CHC(O)CHCCHC adsorbed on Ru(0001); rev-vdW-DF2; shortest adsorbate-to-substrate C–Ru bond distance: 1.99 angstrom; shortest adsorbate-to-substrate O–Ru bond distance: 2.03 angstrom; maximum C-C bond length within the adsorbate: 1.47 angstrom; d(C–O) in the adsorbate: 1.32 angstrom
boron arsenide (BAs) (No. 216), 90° Shockley partial dislocation, Burgers vector 1/6⟨112⟩, line along ⟨110⟩, glide plane (111), core structure: glide set, with the single-period reconstruction, dipole array with cores 16 Å apart; dielectric-dependent r2SCAN hybrid on r2SCAN geometries (remark: not checked against measurements; the cell has little or no gap, so it may not be converged; an electronic state is unsure); total energy per unit length of dislocation line, E_core + Eel + ESF, As/B core average: 1.004 eV/Å
gaseous CrO2F2, name: difluorodioxochromium; ωB97M-V//ωB97X-D3(BJ); energy change on structural relaxation of the anion after vertical electron attachment: -0.61 eV
cubic yttrium(III) oxide (No. 206), point defect Be_Y, on the 8a site with 6 O neighbours at a mean 2.28 Å, with the pure elements as reservoirs; DFT-HSE06 (remark: a hybrid suits this metal reservoir poorly; not checked against measurements); defect formation energy at mid-gap: 5.40 eV; favoured charge state with the Fermi energy at the middle of the band gap: -1 e; defect formation energy ΔHD,q (q = -1, EF = EV): 8.22 eV
amorphous indium gallium zinc oxide with an atomic ratio of In:Ga:Zn = 2:3:1, In atom (neighbours O at 2.08, 2.08, 2.20, 2.23, 2.29 and 2.50 Å; nearest metal Ga at 3.03 Å; 3.99 Å from the defect) at interstitial H (charge 0; as H on metal; nearest metals Zn at 1.8 Å, Ga at 2.2 Å, In at 2.5 Å, Ga at 3.2 Å and Ga at 3.4 Å); LAK on r2SCAN geometries (remark: a learned potential made the glass; the structure isn't a minimum in HSE06; this form is never the stable one in HSE06); s-orbital spin population in the atom's PAW sphere: -0.002 electrons; on-site p spin magnetisation within the PAW radius: 0.001 electrons; on-site d spin population (PAW sphere): 0.003 electrons
hydroxylated monoclinic HfO2(-111) surface (2.3 terminal OH/nm², 2.3 bridging OH/nm²), C atom (in C8H8O2Ru; bonded to H, 2 C and Ru; one of 4 alike) of the adsorbed product of the step Ru(chd)(CO)3 → Ru(chd)(CO)2* + CO (chd = 1,3-cyclohexadiene), coverage 0.76 per nm²; HSE06 ΔSCF on r2SCAN+rVV10 geometries (remark: not checked against measurements; the product may have lower forms); core-level C 1s binding-energy shift (relative to C bonded to H, 2 C and Ru in gaseous Ru(chd)(CO)3, 1.43, 1.51 and 2.22 Å from its heavy neighbours): -0.80 eV
the gas-phase dissociative ionization e⁻ + CH3CF2 → CH2=CF2 + H⁺ + 2 e⁻, parent molecule: 1,1-difluoroethyl radical; CCSD(T)//ωB97X-D3(BJ) (remark: not checked against measurements); 0 K thermochemical threshold energy: 15.26 eV
gaseous SnCl2(OtBu), name: (tert-butoxo)dichlorotin; ωB97X-D3(BJ); Hirshfeld charge of the tin atom: 0.53 e; minimum Hirshfeld charge on a single Cl atom: -0.20 e; maximum Cl partial atomic charge (Hirshfeld): -0.19 e; sum of Hirshfeld atomic charges over the tert-butoxido ligand: -0.14 e; integrated spin density on the Sn atom (Hirshfeld partitioning): 0.56; Hirshfeld spin population ρ_spin of each Cl: 0.13
wurtzite AlN with 16.7% In on the cation sublattice, the In atoms filling neighboring basal planes in turn, stress-free, Al40In8N48 cell, single domain; DFT-HSE06 (remark: the same calculation in r2SCAN+rVV10 missed its lab check); piezoelectric tensor component d33: 4.9 pm/V; piezoelectric tensor component d31: -2.2 pm/V; piezoelectric tensor component d15: -3.8 pm/V; thin-film piezoelectric coefficient d33,f along c, substrate-clamped: 3.57 pm/V
amorphous indium gallium zinc oxide with an atomic ratio of In:Ga:Zn = 10:1:1, O atom (bonded to 2 In and 1 Ga; 2.78 Å from the defect) at an O vacancy holding one H (charge -1; as H on metal; the missing O was bonded to 3 In; nearest metals In at 2.1 Å, In at 2.1 Å, In at 3.1 Å, In at 3.6 Å and Ga at 3.7 Å); DFT-r2SCAN (remark: such values missed their lab check; a learned potential made the glass; it may ionize in a larger cell; metals trap two of the electrons, and in HSE06 such forms are almost never as stable as charge +1; includes a lasting rearrangement of the glass); ¹⁷O C_Q: 5.62 MHz; quadrupolar asymmetry parameter ηQ: 0.49
adsorbed SiHBr3 on the silicon-terminated (210) surface of TiSi (indexed with b < c < a); optB88-vdW//rev-vdW-DF2 (remark: the same calculation in rev-vdW-DF2 missed its lab check on binding energies; some starts fell apart, so it may be short-lived); harmonic Gibbs free energy of adsorption at 10 Pa and 200 °C: -0.47 eV; harmonic Gibbs free energy of adsorption at 10 Pa and 300 °C: -0.21 eV; harmonic Gibbs free energy of adsorption at 10 Pa and 400 °C: 0.04 eV
4H-silicon carbide, nearest-neighbor V_C–V_C pair, in its lowest form at each charge; DFT-HSE06 (remark: not checked against measurements); (2+/+) level relative to the valence band maximum: 1.35 eV; pressure coefficient of the energy separation from the VBM up to the (+2/+1) level: -5 meV/GPa; pressure coefficient of EC − ε(+2/+1): 8 meV/GPa
indium vacancy near the a-Al2O3/a-In3GaZn2O8 interface, 2.3 Å into the amorphous In3GaZn2O8 from interface 1; DFT-r2SCAN (remark: one site in one model; a metastable level in HSE06; the glass itself may hold the carrier; includes a wider rearrangement of the stack; the same calculation in HSE06 missed its lab check); thermodynamic transition level ε(-1/-2) relative to the valence band maximum of amorphous In3GaZn2O8: 0.99 eV; thermodynamic transition level ε(-2/-3) relative to the valence band maximum of amorphous In3GaZn2O8: 0.98 eV
NaCl-type scandium monosulfide; r2SCAN + Boltzmann transport with electron-phonon scattering (remark: this method missed its lab check); ρph(295 K): 32.7 micro-ohm cm; phonon-limited electron mean free path at 295 K, calculated as ρλ divided by the phonon-limited resistivity: 2.64 nm
surface reaction WCl6* + H* → WCl5* + HCl* on the Si-terminated (112) surface of tetragonal WSi2; RPBE//rev-vdW-DF2 (remark: this method puts whole depositions too far uphill); surface reaction energy ΔE, each adsorbate in its own cell: 0.74 eV
inward diffusion of F at the Al/Ir-terminated IrAl(110) surface, 2.0 F atoms/nm², from its most stable site up to 2.15 Å deep to that 2.15 to 4.3 Å deep; BEEF-vdW on rescaled rev-vdW-DF2 geometries (remark: not checked against measurements; a whole plane shifted sideways, so it may depend on the slab's size); overall classical barrier height (ZPE excluded): 0.81 eV